Calculated properties

DFT-r2SCAN predicts that Sc6PdBi2 in P-62m has a mean atoms-in-molecules (AIM) basin volume for Sc of 14.6 Å^3, a mean atoms-in-molecules (AIM) basin volume for Pd of 39.6 Å^3 and a mean atoms-in-molecules (AIM) basin volume for Bi of 42.2 Å^3.

DFT-r2SCAN predicts that CaPaF6 in Fm-3m, no. 225 has a mean atoms-in-molecules (AIM) basin volume for Ca of 12.0 Å^3, a mean atoms-in-molecules (AIM) basin volume for Pa of 18.4 Å^3 and a mean atoms-in-molecules (AIM) basin volume for F of 18.5 Å^3.

DFT-r2SCAN gives Zr3Nb2Sn3 in P63/mcm, no. 193 a mean atoms-in-molecules (AIM) basin volume for Zr of 18.6 Å^3, a mean atoms-in-molecules (AIM) basin volume for Nb of 17.6 Å^3 and a mean atoms-in-molecules (AIM) basin volume for Sn of 26.7 Å^3.

r2SCAN+rVV10 predicts that C10H10BrF6N2P in P21/c, no. 14 has a mean atoms-in-molecules (AIM) basin volume for C of 10.8 Å^3, a mean atoms-in-molecules (AIM) basin volume for H of 5.9 Å^3, a mean atoms-in-molecules (AIM) basin volume for P of 2.1 Å^3, a mean atoms-in-molecules (AIM) basin volume for N of 12.4 Å^3, a mean atoms-in-molecules (AIM) basin volume for Br of 32.0 Å^3 and a mean atoms-in-molecules (AIM) basin volume for F of 14.7 Å^3.

r2SCAN+U+rVV10 predicts that Au2VBr6 in C2/c, no. 15 has a mean atoms-in-molecules (AIM) basin volume for Au of 26.9 Å^3, a mean atoms-in-molecules (AIM) basin volume for V of 9.6 Å^3 and a mean atoms-in-molecules (AIM) basin volume for Br of 31.8 Å^3.

r2SCAN+rVV10 gives PuBr3-type neptunium(III) bromide a mean atoms-in-molecules (AIM) basin volume for Np of 21.1 Å^3 and a mean atoms-in-molecules (AIM) basin volume for Br of 32.7 Å^3.

DFT-r2SCAN predicts that ScRuZn in Imma, no. 74 has a mean atoms-in-molecules (AIM) basin volume for Sc of 11.5 Å^3, a mean atoms-in-molecules (AIM) basin volume for Ru of 21.8 Å^3 and a mean atoms-in-molecules (AIM) basin volume for Zn of 15.1 Å^3.

r2SCAN+rVV10 gives C12H13BrO2 in C2, no. 5 a mean atoms-in-molecules (AIM) basin volume for C of 9.0 Å^3, a mean atoms-in-molecules (AIM) basin volume for H of 6.4 Å^3, a mean atoms-in-molecules (AIM) basin volume for O of 15.7 Å^3 and a mean atoms-in-molecules (AIM) basin volume for Br of 37.2 Å^3.

DFT-r2SCAN predicts that Ba6Fe25S27 in P-4m2, no. 115 has a mean atoms-in-molecules (AIM) basin volume for Ba of 25.9 Å^3, a mean atoms-in-molecules (AIM) basin volume for Fe of 12.1 Å^3 and a mean atoms-in-molecules (AIM) basin volume for S of 24.5 Å^3.

DFT-r2SCAN gives YbIrIn5 in P4/mmm, no. 123 a mean atoms-in-molecules (AIM) basin volume for Yb of 16.9 Å^3, a mean atoms-in-molecules (AIM) basin volume for Ir of 24.8 Å^3 and a mean atoms-in-molecules (AIM) basin volume for In of 23.7 Å^3.

DFT-r2SCAN predicts that Ba2Ag4AuZn3 in P-4m2, no. 115 has a mean atoms-in-molecules (AIM) basin volume for Ba of 27.0 Å^3, a mean atoms-in-molecules (AIM) basin volume for Ag of 24.5 Å^3, a mean atoms-in-molecules (AIM) basin volume for Au of 26.6 Å^3 and a mean atoms-in-molecules (AIM) basin volume for Zn of 19.1 Å^3.

DFT-r2SCAN predicts that SrNb7O9 in P4/mmm has a mean atoms-in-molecules (AIM) basin volume for Sr of 17.2 Å^3, a mean atoms-in-molecules (AIM) basin volume for Nb of 12.9 Å^3 and a mean atoms-in-molecules (AIM) basin volume for O of 12.1 Å^3.

DFT-r2SCAN predicts that MgCoPt2 in P4/mmm, no. 123 has a mean atoms-in-molecules (AIM) basin volume for Mg of 5.2 Å^3, a mean atoms-in-molecules (AIM) basin volume for Co of 10.0 Å^3 and a mean atoms-in-molecules (AIM) basin volume for Pt of 21.3 Å^3.

DFT-r2SCAN gives Ba2PaIrO6 in Fm-3m a mean atoms-in-molecules (AIM) basin volume for Ba of 22.6 Å^3, a mean atoms-in-molecules (AIM) basin volume for Pa of 14.9 Å^3, a mean atoms-in-molecules (AIM) basin volume for Ir of 13.0 Å^3 and a mean atoms-in-molecules (AIM) basin volume for O of 12.8 Å^3.

r2SCAN+rVV10 predicts that ThNAt in P4/nmm, no. 129 has a mean atoms-in-molecules (AIM) basin volume for Th of 20.9 Å^3, a mean atoms-in-molecules (AIM) basin volume for N of 13.9 Å^3 and a mean atoms-in-molecules (AIM) basin volume for At of 47.4 Å^3.

DFT-r2SCAN predicts that Sr2Zn4InAl3 in P-4m2, no. 115 has a mean atoms-in-molecules (AIM) basin volume for Sr of 19.5 Å^3, a mean atoms-in-molecules (AIM) basin volume for Zn of 23.7 Å^3, a mean atoms-in-molecules (AIM) basin volume for In of 25.9 Å^3 and a mean atoms-in-molecules (AIM) basin volume for Al of 18.1 Å^3.

DFT-r2SCAN predicts that Mg3Ni2In7 in Cmmm has a mean atoms-in-molecules (AIM) basin volume for Mg of 7.8 Å^3, a mean atoms-in-molecules (AIM) basin volume for Ni of 19.1 Å^3 and a mean atoms-in-molecules (AIM) basin volume for In of 27.8 Å^3.

r2SCAN+U gives SrFe2(SeO3)4 in P2/m a mean atoms-in-molecules (AIM) basin volume for Sr of 17.8 Å^3, a mean atoms-in-molecules (AIM) basin volume for Fe of 7.6 Å^3, a mean atoms-in-molecules (AIM) basin volume for Se of 15.1 Å^3 and a mean atoms-in-molecules (AIM) basin volume for O of 15.0 Å^3.

DFT-r2SCAN gives Y3Bi5O12 in I-43m, no. 217 a mean atoms-in-molecules (AIM) basin volume for Y of 12.5 Å^3, a mean atoms-in-molecules (AIM) basin volume for Bi of 24.2 Å^3 and a mean atoms-in-molecules (AIM) basin volume for O of 14.4 Å^3.

DFT-r2SCAN predicts that Li3Cr2HfS6 in C2/m has a mean atoms-in-molecules (AIM) basin volume for Li of 3.6 Å^3, a mean atoms-in-molecules (AIM) basin volume for Cr of 10.3 Å^3, a mean atoms-in-molecules (AIM) basin volume for Hf of 11.9 Å^3 and a mean atoms-in-molecules (AIM) basin volume for S of 26.4 Å^3.

r2SCAN+rVV10 predicts that BiIrF8 in P21/m, no. 11 has a mean atoms-in-molecules (AIM) basin volume for Bi of 16.2 Å^3, a mean atoms-in-molecules (AIM) basin volume for Ir of 10.9 Å^3 and a mean atoms-in-molecules (AIM) basin volume for F of 14.4 Å^3.

DFT-r2SCAN gives Mn2PdN in Pmmn, no. 59 a mean atoms-in-molecules (AIM) basin volume for Mn of 10.2 Å^3, a mean atoms-in-molecules (AIM) basin volume for Pd of 18.2 Å^3 and a mean atoms-in-molecules (AIM) basin volume for N of 10.3 Å^3.

r2SCAN+rVV10 predicts that PtTi2Te6 in P-31m, no. 162 has a mean atoms-in-molecules (AIM) basin volume for Pt of 20.2 Å^3, a mean atoms-in-molecules (AIM) basin volume for Ti of 10.9 Å^3 and a mean atoms-in-molecules (AIM) basin volume for Te of 35.2 Å^3.

DFT-r2SCAN gives Ca3Mg7Ga4 in C2/m, no. 12 a mean atoms-in-molecules (AIM) basin volume for Ca of 16.0 Å^3, a mean atoms-in-molecules (AIM) basin volume for Mg of 11.6 Å^3 and a mean atoms-in-molecules (AIM) basin volume for Ga of 49.2 Å^3.

r2SCAN+rVV10 gives C14H9Cl2NO in P21, no. 4 a mean atoms-in-molecules (AIM) basin volume for C of 10.1 Å^3, a mean atoms-in-molecules (AIM) basin volume for H of 6.4 Å^3, a mean atoms-in-molecules (AIM) basin volume for O of 18.2 Å^3, a mean atoms-in-molecules (AIM) basin volume for N of 10.8 Å^3 and a mean atoms-in-molecules (AIM) basin volume for Cl of 29.9 Å^3.

DFT-r2SCAN gives L21 Pd2MnIn a mean atoms-in-molecules (AIM) basin volume for Pd of 18.6 Å^3, a mean atoms-in-molecules (AIM) basin volume for Mn of 11.8 Å^3 and a mean atoms-in-molecules (AIM) basin volume for In of 15.8 Å^3.

DFT-r2SCAN predicts that Ti4Mn3Al in P4/mmm has a mean atoms-in-molecules (AIM) basin volume for Ti of 10.8 Å^3, a mean atoms-in-molecules (AIM) basin volume for Mn of 17.4 Å^3 and a mean atoms-in-molecules (AIM) basin volume for Al of 18.7 Å^3.

DFT-r2SCAN gives SrTaSbO6 in P-31c, no. 163 a mean atoms-in-molecules (AIM) basin volume for Sr of 17.9 Å^3, a mean atoms-in-molecules (AIM) basin volume for Ta of 9.1 Å^3, a mean atoms-in-molecules (AIM) basin volume for Sb of 9.0 Å^3 and a mean atoms-in-molecules (AIM) basin volume for O of 15.8 Å^3.

DFT-r2SCAN gives CaPbTi2O6 in Amm2 a mean atoms-in-molecules (AIM) basin volume for Ca of 12.1 Å^3, a mean atoms-in-molecules (AIM) basin volume for Pb of 20.0 Å^3, a mean atoms-in-molecules (AIM) basin volume for Ti of 7.3 Å^3 and a mean atoms-in-molecules (AIM) basin volume for O of 13.4 Å^3.

DFT-r2SCAN predicts that SrMg3Cu in P21/m, no. 11 has a mean atoms-in-molecules (AIM) basin volume for Sr of 21.7 Å^3, a mean atoms-in-molecules (AIM) basin volume for Mg of 20.1 Å^3 and a mean atoms-in-molecules (AIM) basin volume for Cu of 41.6 Å^3.

DFT-r2SCAN gives MgPd3Sb in P2/m, no. 10 a mean atoms-in-molecules (AIM) basin volume for Mg of 5.7 Å^3, a mean atoms-in-molecules (AIM) basin volume for Pd of 20.6 Å^3 and a mean atoms-in-molecules (AIM) basin volume for Sb of 23.4 Å^3.

DFT-r2SCAN gives Ag3BiSb2S6 in P-1 a mean atoms-in-molecules (AIM) basin volume for Ag of 20.9 Å^3, a mean atoms-in-molecules (AIM) basin volume for Bi of 22.6 Å^3, a mean atoms-in-molecules (AIM) basin volume for Sb of 22.5 Å^3 and a mean atoms-in-molecules (AIM) basin volume for S of 24.9 Å^3.